DFT results

crystal; symmetry; system; theory; remark; result
reaction Ir(acac)(CO)2* → Ir(CH3C(O)CC(CH3)O)(CO)2* + H* on Ir(111) precovered with 1.2 acac per nm²; -; 1.61 nm² cell, acac: acetylacetonate; RPBE//rev-vdW-DF2; -; "activation barrier relative to the adsorbed reactant 1.18 eV; transition-state level on the energy profile, with the gas-phase reactant as zero 0.85 eV; ΔΔE_TS (covered − clean, each vs. gas phase) 0.28 eV"
amorphous Al2O3 film on ZnO(11-20); -; "Zn atom (bonded to 4 O at 1.97 to 1.98 Å; 5.6 Å into the ZnO from the interface) in a stack"; HSE06 hybrid DFT; one small model of the interface; IAO atomic charge of zinc in the electronic ground state 1.45 e
3C-SiC; F-43m; Sn migration by the interstitial mechanism, path: the lowest for long-range travel, charge +4; HSE06 hybrid DFT; "a rival form or path lies close; not checked against measurements"; "pressure derivative of the migration barrier, dE_m/dP 1.8 Å3; dE_m/dε for in-plane biaxial strain, (001) plane (ε > 0 in tension, min. over orientations) -182 meV/%; highest slope of migration energy vs. tensile biaxial strain in the (001) plane among hop orientations 38 meV/%; lowest (signed) strain coefficient of the migration energy among orientations, under uniaxial tension along [110] -190 meV/%; max. dE_m/dε over orientations (uniaxial stress ∥ [110], tensile ε > 0) 83 meV/%"
aqueous Si-O scission with H3PO4 as the etching species (Si(OH)F2-OSiH3 cluster for SiO2); -; plus 3 explicit H2O, etchant conc. 1 M, proceeding associatively; ωB97M-V/SMD//B3LYP-D4; this method missed its lab check; "gas-phase electronic component of the free-energy barrier at 25 °C -98.2 kJ/mol; implicit solvation term in ΔG‡ (25 °C) 79.4 kJ/mol; vibrational zero-point term in the activation Gibbs energy at T = 25 °C 8.4 kJ/mol; finite-temperature enthalpy correction to the Gibbs free energy barrier (without ZPVE) at 25 °C -2.8 kJ/mol; entropic contribution (−TΔS‡) to the Gibbs free energy of activation at 25 °C 61.5 kJ/mol"